Pt<sub>2</sub>PdMn<sub>3</sub> in P3m1, antiferromagnetic order between adjacent (11-20) planes by v2-sregTM -> density of states N(E) averaged over approximately E<sub>F</sub> ± 0.4 eV 0.773 states/eV per atom, highest spin moment of any atom 3.605 μ_B
ScGaB<sub>2</sub>O<sub>6</sub> in R-3 by TASK -> calculated E<sub>g</sub>^dir 5.787 eV
Ta<sub>3</sub>W<sub>2</sub>Mo in Cmmm by LDA -> density of states N(E) averaged over approximately E<sub>F</sub> ± 0.4 eV 0.754 states/eV per atom
C<sub>17</sub>H<sub>22</sub>B<sub>10</sub> in P-1 by HSE06+D3(BJ) (remark: doubtful) -> electron effective mass 5.23 m0
Ca<sub>4</sub>Hf<sub>3</sub>O<sub>10</sub> in I4/mmm by N12 -> hole effective mass (harmonic mean over directions) 1.426 m0
fluorite-type dibismuth tetroxide by HSE (remark: doubtful: it includes the strain energy of another functional's geometry) -> ΔH<sub>f</sub> -0.68 eV atom⁻¹
Au<sub>9</sub>InSn<sub>2</sub> in P4/mmm by PET-OMat-S (machine-learned potential) -> volume per atom 19.5 Å³ per atom
α-germanium(II) telluride in R3m, +1.5% shear deformation between [1-100] and [11-20] by HSE12 -> calculated E<sub>g</sub>^dir 1.128 eV
potassium monouranate (K<sub>2</sub>UO<sub>4</sub>) in I4/mmm, +3% (100) biaxial strain by GGA-PBEsol -> E<sub>strain</sub> 13.20 meV atom⁻¹, half-trace of the in-plane stress tensor (compression negative) 3.663 GPa
RhIn<sub>2</sub> in I4/mcm by r²SCAN -> bulk modulus B 42 GPa
Cd<sub>2</sub>Hg<sub>2</sub>STe<sub>3</sub> in P3m1, +1% (0001) biaxial strain by LDA -> E<sub>strain</sub> 1.438 meV atom⁻¹, half-trace of the in-plane stress tensor (compression negative) 0.796 GPa
L12-ordered NiPt<sub>3</sub> by GGA-PBEsol (remark: doubtful) -> Fermi-surface average of v<sub>F</sub> 2.945 10⁵ m/s
CuAgAl<sub>2</sub>S<sub>3</sub>Te in Cm by rMS-RPBEl (remark: doubtful) -> hole effective mass (harmonic mean over directions) 0.640 m0
Y4SnSbS2 in P2/m, #10 by PET-OMAD-S (machine-learned potential) -> ΔH<sub>f</sub> -1.54 eV atom⁻¹
ThSeF<sub>2</sub> in Pmmn, keeping the ThSF<sub>2</sub> lattice by GGA-PBEsol -> speed of sound (shear waves, polycrystal) 2.456 km/s, Θ<sub>D</sub> (elastic) 327.0 K
Ca<sub>2</sub>HfNb<sub>3</sub>Ir<sub>4</sub> in C222 by MACE-MPA-0 (machine-learned potential) -> minimum optical phonon frequency ω<sub>min</sub> at the Γ point (imaginary modes negative) 72.20 cm-1
PbVS<sub>3</sub> in Cmc2<sub>1</sub> by GGA-PBEsol -> highest spin moment of any atom 0.876 μ_B
ScB<sub>2</sub>N<sub>3</sub> in Amm2 by HSE -> calculated band gap 1.15 eV
InGa<sub>7</sub>Se<sub>7</sub>S in P3m1, biaxially strained by +3% in the (0001) plane, cell otherwise fixed by r2SCAN+D3(BJ) -> calculated E<sub>g</sub>^dir 0.791 eV
carbon bisulfide (CS<sub>2</sub>) in Pnma, P = 2 GPa by DD-RSH-CAM -> calculated E<sub>g</sub>^dir 4.809 eV
Ru<sub>2</sub>Co<sub>3</sub>Si<sub>10</sub> in R-3m, P = 5 GPa by PET-OMat-S (machine-learned potential) -> volume per atom 13.4 Å³ per atom
MnWB in P4/mbm by MACE-MPA-0 (machine-learned potential) -> bulk modulus B 224 GPa
Zn2Cd2S3Se in P4/mmm by HSE -> density of states N(E) averaged over approximately E<sub>F</sub> ± 0.2 eV 0.030 states/eV per atom
Cu<sub>3</sub>AsS<sub>4</sub> in P-43m, uniaxial strain ∥ [001]: +3%, transverse dimensions constant by GGA-PBEsol -> density of states N(E) averaged over approximately E<sub>F</sub> ± 0.2 eV 0.358 states/eV per atom, E<sub>strain</sub> 4.454 meV atom⁻¹, uniaxial stress (tension positive) 3.160 GPa
BeCd2SSe2 in Imm2, on the lattice of BeZn2SSe2 by sX-LDA -> calculated band gap 2.41 eV
As2O3 in P21/m by MN12-SX -> calculated band gap 4.97 eV; vs observed: As2O3 (phase not stated): band gap = 4.0 eV
SrCaO<sub>4</sub> in C2/m by GGA-PBEsol -> Voigt–Reuss–Hill shear modulus 34.00 GPa, Young's modulus (Voigt–Reuss–Hill average) 89.43 GPa, Voigt-Reuss-Hill Poisson ratio ν<sub>VRH</sub> 0.315, longitudinal acoustic velocity (polycrystalline average) 5.686 km/s, speed of sound (shear waves, polycrystal) 2.955 km/s
LaHgSbS in R-3m, -3.6% biaxial strain in the (0001) plane, other dimensions held by HSE -> calculated band gap 0.37 eV
TaNbSe in P4mm, keeping the TaNbS lattice by HSE06+D3(BJ) -> calculated band gap 0.00 eV
Hg<sub>3</sub>ZnSe<sub>3</sub>Te in Pmm2 by MACE-MPA-0 (machine-learned potential) (remark: without LO-TO splitting) -> top zone-centre optical mode 179 cm-1
LaSc<sub>2</sub>Si<sub>4</sub> in Immm, -0.5% (001) biaxial strain by MACE-MPA-0 (machine-learned potential) -> volume per atom 19.4 Å³ per atom
Ba<sub>2</sub>P<sub>2</sub>O<sub>5</sub> in P4/mmm, keeping the Ba<sub>2</sub>V<sub>2</sub>O<sub>5</sub> lattice by HISS -> calculated band gap 0.00 eV